r2SCAN run on Cd1 Ni6 Ta1 (#123) finished: mass density = 10.91 g cm⁻³, mean distance to the closest neighbouring atom = 2.552 Å, unit cell dimension a = 3.668 Å, unit cell dimension c = 7.299 Å, mean Cd-site bond distance (CN = 12) = 2.622 Å
r2SCAN run on Cu3Au-type ScIr3 finished: mass density = 17.16 g cm⁻³, mean distance to the closest neighbouring atom = 2.771 Å, unit cell dimension a = 3.918 Å, mean Sc-site bond distance (CN = 12) = 2.771 Å
r2SCAN+rVV10 run on WMoO4 (Amm2) finished: mass density = 8.319 g cm⁻³, mean distance to the closest neighbouring atom = 2.027 Å, unit cell dimension a = 2.821 Å, lattice parameter b = 9.985 Å, unit cell dimension c = 4.873 Å, mean O-site bond distance (CN = 3) = 2.036 Å
r2SCAN run on Ti5Si (Cmmm) finished: mass density = 4.579 g cm⁻³, mean distance to the closest neighbouring atom = 2.736 Å, unit cell dimension a = 3.912 Å, lattice parameter b = 12.98 Å, unit cell dimension c = 3.821 Å, mean Si-site bond distance (CN = 12) = 2.817 Å
r2SCAN run on Bi1 Na1 Sn1 (#186) finished: mass density = 5.827 g cm⁻³, mean distance to the closest neighbouring atom = 3.099 Å, unit cell dimension a = 4.447 Å, mean Bi-site bond distance (CN = 3) = 2.983 Å
r2SCAN run on ordered W0.5Mo0.5Ni (#123) finished: mass density = 12.63 g cm⁻³, mean distance to the closest neighbouring atom = 2.634 Å, unit cell dimension a = 2.645 Å, unit cell dimension c = 7.463 Å, mean Ni-site bond distance (CN = 12) = 2.643 Å
PBEsol run on MgCo2Si (Fm-3m) finished: mass density = 6.304 g cm⁻³, mean distance to the closest neighbouring atom = 2.442 Å, unit cell dimension a = 5.640 Å, mean Mg-site bond distance (CN = 8) = 2.442 Å
PBEsol run on Ga4 Mn1 (#229), ε_biax = -1% in the (110) plane (remark: not the ground state) finished: mass density = 6.718 g cm⁻³, mean distance to the closest neighbouring atom = 2.373 Å, smallest first-neighbour distance of manganese = 2.363 Å, maximum first-shell Mn–neighbour separation r_max = 2.388 Å, lattice strain Δd/d0 of the (110) planes = 0.565 %
r2SCAN run on antiperovskite La3InN, ε_biax = +4.5% in the (001) plane finished: mass density = 6.264 g cm⁻³, mean distance to the closest neighbouring atom = 2.812 Å, smallest first-neighbour distance of lanthanum = 2.508 Å, maximum first-shell La–neighbour separation r_max = 2.685 Å, lattice strain Δd/d0 of the (001) planes = -2.359 % [expt.: unstrained La3InN (cubic, Pm-3m): density 6.821 g/cm³ (calculated from X-ray lattice parameter)]
r2SCAN+D3(BJ) run on GaBiS (C2/m) finished: mass density = 6.377 g cm⁻³, mean distance to the closest neighbouring atom = 2.473 Å, unit cell dimension a = 12.06 Å, lattice parameter b = 3.890 Å, unit cell dimension c = 7.429 Å, lattice parameter β (conventional cell) = 111.8 deg
PBEsol run on Ge4 Pt1 S2 Te3 (#8) finished: mass density = 7.104 g cm⁻³, mean distance to the closest neighbouring atom = 2.655 Å, unit cell dimension a = 6.921 Å, lattice parameter b = 4.002 Å, unit cell dimension c = 15.90 Å, lattice parameter β (conventional cell) = 98.02 deg
r2SCAN run on Al2 Co5 In1 (#65) finished: mass density = 7.778 g cm⁻³, mean distance to the closest neighbouring atom = 2.472 Å, unit cell dimension a = 5.848 Å, lattice parameter b = 8.278 Å, unit cell dimension c = 4.088 Å, mean Co-site bond distance (CN = 12) = 2.639 Å